Simulation summary

Formula & Symmetry & System & Theory & Remark & Result \\
\hline
Ca2Pd4SnGe3 & C222 & Zn atom occupying a Ge lattice site (4-fold site), on 1 of 9 sublattice sites & hybrid DFT (HSE06) & doubtful: it includes the strain energy of another functional's geometry & substitution energy -0.2 eV \\
TaAlCo2Cu2 & Imm2 & - & DFT (r2SCAN) & - & formation energy 0.0 eV/atom \\
Au2Cu13 & P-1 & Cd atom occupying an Au lattice site, on 1 of 4 sublattice sites & DFT (r2SCAN) & - & mean density of states in a window of roughly ±0.4 eV centred on E_F 0.286 states/eV per atom \\
Th2NAsO & P2/m & - & DFT-PBEsol & - & lattice parameter along the a axis 6.950 Å; lattice parameter b 4.011 Å; lattice parameter c 6.951 Å; density 9.754 g/cm³; mean nearest-neighbor separation 2.500 Å; lattice angle β of the conventional cell 90.06 deg \\
La2O3 & R-3c & (0001) surface plane, thickness t = 10.3 Å & MGGAC & - & VBM depth below vacuum 3.0 eV \\
Au8Ag3Ga2 & Cmmm & neutral Ga-on-Au antisite (9-fold site), 26-site supercell, all Δμ = 0 relative to the elemental phases & hybrid DFT (HSE06) & doubtful: it includes the strain energy of another functional's geometry & E_form 0.1 eV \\
Ca3Au9Sn2 & C2/m & - & DFT (r2SCAN) & - & minimum interatomic distance 2.677 Å \\
Ca5PdAu4 & - & (110) slab, t ≈ 8 Å, outermost Au atoms replaced with Li & HSEsol & - & work function Φ 3.2 eV \\
W4Mo5 & I4/mmm & Re atom occupying a W lattice site, on 1 of 12 sublattice sites & DFT (r2SCAN) & - & substitution energy 0.1 eV \\
LaRhAsF & P4/nmm & (101) surface plane, thickness t = 7.3 Å & HSE12s & - & calculated band gap 0.3 eV \\
CsLiMnTe2 & I-4m2 & Ga atom occupying a Mn lattice site, on 1 of 5 sublattice sites & r²SCAN+rVV10 & not the ground state & substitution energy 1.1 eV \\
Mn2Fe2Co2GaAl & P-4m2 & neutral missing Mn atom (site 2 of 2), 32-site supercell, all Δμ = 0 relative to the elemental phases & MACE-MPA-0 (machine-learned potential) & - & E_form 2.3 eV \\